Calculated properties

At the DFT (r2SCAN) level, Ta9Te8 in P1 shows a mean net atomic charge of Ta from Bader analysis of 0.72 e and a mean net atomic charge of Te from Bader analysis of -0.80 e.